First-principles data

1. Zr2NiAs4 [P-4m2]: PET-OMat-S (machine-learned potential) elastic stiffness constant C44 65.50 GPa, VRH Poisson's ratio 0.310, longitudinal acoustic velocity (polycrystalline average) 5.111 km/s, S-wave velocity of the polycrystalline material 2.681 km/s, Debye characteristic temperature from elastic data 339.6 K
2. TiTa2Al4 [I4/mmm]: r²SCAN calculated density 7.237 g/cm3, mean nearest-neighbour distance 2.683 Å, lattice constant a 6.636 Å, unit-cell edge length c 5.394 Å, average of the 4 shortest interatomic distances from the Ti site 2.826 Å
3. Hf2SnN [R-3m]: PET-MAD-S 1.6 (machine-learned potential) G_Hill 65.34 GPa, modulus of elasticity (Hill average) 168.6 GPa, elastic stiffness constant C11 225.9 GPa, elastic stiffness constant C12 80.28 GPa, elastic stiffness constant C13 89.87 GPa, elastic stiffness constant C33 233.0 GPa
4. TaNiAl [Imma], on the lattice of TaAgAl: GGA-PBEsol DOS near EF (about ±0.2 eV) 1.152 states/eV per atom
5. Mo3In [Pm-3n]: r²SCAN VRH Poisson's ratio 0.306, longitudinal acoustic velocity (polycrystalline average) 5.935 km/s, S-wave velocity of the polycrystalline material 3.138 km/s, Debye characteristic temperature from elastic data 409.8 K
6. ordered TiS0.5SeTe0.5 [P3m1]: BEEF-vdW formation enthalpy -1.06 eV per atom
7. AlN [R3m], at 7.5 GPa: HSE06+BSE RI at 589 nm (incl. excitons) 2.157; vs experimental value: AlN (wurtzite, P63mc) at ambient pressure: refractive index = 2.1 (at 555 nm, 300 K)
8. cubic ReO3 [Pm-3m], +1.5% uniaxial strain along [111]: r2SCAN+D3(BJ)-ATM basal-plane resistivity scaling figure of merit (ρ0λ) 13.14 10⁻¹⁶ Ω m², ρλ along the c-axis 12.75 10⁻¹⁶ Ω m², ΔE vs. the undeformed cell 1.888 meV/atom, σ (uniaxial, tension positive) 3.102 GPa